First-principles data

* H₃CdSBr₃ [P1, No. 1]: GW (G0W0@r2SCAN) theoretical band gap 4.58 eV
* mercury selenide [Pmmn, No. 59], (001) surface plane, 6.4 Å slab: HSE06 theoretical band gap 1.16 eV [observed: bulk HgSe (F-43m): band gap = 0.0 eV (zero-gap material)]